{"compound": "Bi2MgS4", "space_group": "C2/m", "method": "r²SCAN", "volume [Å³/atom]": 26.4}